Q: What does HSE06+D3(BJ) give for Zr₄Se₃S₅ (space group Cm, No. 8)?
A: The directionally averaged hole effective mass (harmonic mean) is 0.387 mₑ, the Hill-averaged shear modulus GH is 26.67 GPa, the Young's modulus (Voigt–Reuss–Hill average) is 66.60 GPa, the highest Γ-point phonon frequency of the simulation cell is 351.4 cm⁻¹, the alloy formation enthalpy from the P63mc parent compounds ZrS₂ and ZrSe₂ is 3.296 meV/atom and the Poisson's ratio (Hill) is 0.248.

Q: What does OFR2 give for Ca₂MgCrO₆ (space group I4/m, No. 87) (remark: doubtful)?
A: The directionally averaged hole effective mass (harmonic mean) is 2.335 mₑ.

Q: What does r²SCAN give for InGa₂Al₂Sb₅ (space group Cm, No. 8)?
A: The directionally averaged hole effective mass (harmonic mean) is 0.126 mₑ.

Q: What does MS2 give for MgPb₂SSe₂ (space group P3̄m1, No. 164)?
A: The directionally averaged hole effective mass (harmonic mean) is 0.203 mₑ.

Task: estimate the GLLB-SC result for CdHgZn₂S₄ (space group P4̄2m, No. 111).
Answer: directionally averaged hole effective mass (harmonic mean) 0.344 mₑ

Task: estimate the r²SCAN result for Cu2CdGeS2Te2 (space group C2).
Answer: directionally averaged hole effective mass (harmonic mean) 0.213 mₑ

Q: What does MS1 give for Na4Cu2PSb (space group Amm2) (remark: doubtful)?
A: The directionally averaged hole effective mass (harmonic mean) is 0.592 mₑ.

Task: estimate the PBEsol result for Be₂PAt (space group I4̄2d, No. 122).
Answer: directionally averaged hole effective mass (harmonic mean) 0.303 mₑ, Hill-averaged shear modulus GH 35.22 GPa, Young's modulus (Voigt–Reuss–Hill average) 87.37 GPa, c11 87.88 GPa and c12 32.18 GPa

Q: What does LDA give for Mg₃Mn₃Se₄Te₂ (space group P3m1, No. 156) (remark: not the ground state; doubtful: the gap is so narrow that the bands may be inverted)?
A: The directionally averaged hole effective mass (harmonic mean) is 0.233 mₑ.

Task: estimate the PBEsol result for La₄Ni₃PtBi₄ (space group P4̄3m, No. 215) (remark: doubtful: the gap is so narrow that the bands may be inverted).
Answer: directionally averaged hole effective mass (harmonic mean) 0.113 mₑ

Q: What does TASK give for Mg4CdS5 (space group I-4m2) (remark: doubtful)?
A: The directionally averaged hole effective mass (harmonic mean) is 1.023 mₑ.

Task: estimate the r2SCAN+rVV10+SOC result for PbTiF₆ (space group Fm3̄m, No. 225).
Answer: directionally averaged hole effective mass (harmonic mean) 0.678 mₑ

Q: What does vdW-DF3-opt2 give for PbCl2F (space group I4/mmm)?
A: The directionally averaged hole effective mass (harmonic mean) is 0.593 mₑ.

Q: What does HLE17 give for MgZnSe₂ (space group Pmma, No. 51) (remark: doubtful)?
A: The directionally averaged hole effective mass (harmonic mean) is 0.436 mₑ.

Task: estimate the r²SCAN result for CsRbS₂ (space group Imm2, No. 44) (remark: doubtful).
Answer: directionally averaged hole effective mass (harmonic mean) 2.623 mₑ

Q: What does r²SCAN give for Ga₂Al₂B₃As₇ (space group I4̄m2, No. 119)?
A: The directionally averaged hole effective mass (harmonic mean) is 0.207 mₑ.

Q: What does LDA give for HfTa₂WO₁₀ (space group P4mm, No. 99) (remark: doubtful)?
A: The directionally averaged hole effective mass (harmonic mean) is 0.603 mₑ.

Q: What does PBEsol give for InAu₂AsS₄ (space group P1, No. 1) (remark: doubtful)?
A: The directionally averaged hole effective mass (harmonic mean) is 0.884 mₑ.

Task: estimate the HSE06 result for Ba₄SbCl₅ (space group Immm, No. 71).
Answer: directionally averaged hole effective mass (harmonic mean) 0.696 mₑ

Q: What does HSE06 give for calcium metatantalate (space group C2/m, No. 12) (remark: doubtful)?
A: The directionally averaged hole effective mass (harmonic mean) is 1.403 mₑ.

Task: estimate the r²SCAN result for AgAuInAlS2Se2 (space group C2).
Answer: directionally averaged hole effective mass (harmonic mean) 1.068 mₑ and highest Γ-point phonon frequency of the simulation cell 401.0 cm⁻¹

Task: estimate the OFR2 result for CsRbLi₂S₂ (space group P4mm, No. 99).
Answer: directionally averaged hole effective mass (harmonic mean) 1.157 mₑ

Q: What does AM05 give for Sr2OBrI (space group C2/m) (remark: doubtful)?
A: The directionally averaged hole effective mass (harmonic mean) is 3.470 mₑ.

Task: estimate the GLLB-SC result for BaPbTe2 (space group R3m).
Answer: directionally averaged hole effective mass (harmonic mean) 1.234 mₑ

Task: estimate the PBEsol result for calcium trisulfide (space group P4̄2₁m, No. 113).
Answer: directionally averaged hole effective mass (harmonic mean) 1.175 mₑ, Hill-averaged shear modulus GH 30.50 GPa, Young's modulus (Voigt–Reuss–Hill average) 76.37 GPa, c11 89.93 GPa, c12 55.08 GPa and c13 19.15 GPa

Task: estimate the PBEsol result for BaSiClF₅ (space group I4mm, No. 107) (remark: doubtful).
Answer: directionally averaged hole effective mass (harmonic mean) 4.646 mₑ

Task: estimate the mBEEF result for ScInAl₂O₆ (space group P3̄m1, No. 164).
Answer: directionally averaged hole effective mass (harmonic mean) 1.651 mₑ

Task: estimate the r2SCAN+D4 result for LuNaSSe (space group R-3m).
Answer: directionally averaged hole effective mass (harmonic mean) 1.203 mₑ

Task: estimate the optB88-vdW result for Ba₃MgO₄ (space group Pmmm, No. 47).
Answer: directionally averaged hole effective mass (harmonic mean) 0.868 mₑ

Q: What does PBEsol give for RbNaMg₂P₂ (space group P4mm, No. 99)?
A: The directionally averaged hole effective mass (harmonic mean) is 0.701 mₑ, the Hill-averaged shear modulus GH is 15.95 GPa, the Young's modulus (Voigt–Reuss–Hill average) is 39.60 GPa, the c11 is 77.55 GPa and the c12 is 6.99 GPa.

Task: estimate the PBEsol result for Cu₂GaAlO₄ (space group P3̄m1, No. 164) (remark: doubtful: two programs disagree under PBEsol).
Answer: directionally averaged hole effective mass (harmonic mean) 3.927 mₑ

Task: estimate the PBEsol result for Be₂Zn₄S₂TeSe₃ (space group C2, No. 5).
Answer: directionally averaged hole effective mass (harmonic mean) 0.312 mₑ, Hill-averaged shear modulus GH 34.18 GPa, Young's modulus (Voigt–Reuss–Hill average) 88.24 GPa, highest Γ-point phonon frequency of the simulation cell 512.3 cm⁻¹, alloy formation enthalpy from the Imm2 parent compounds BeZn₂SSe₂ and BeZn₂STe₂ 7.334 meV/atom and Poisson's ratio (Hill) 0.291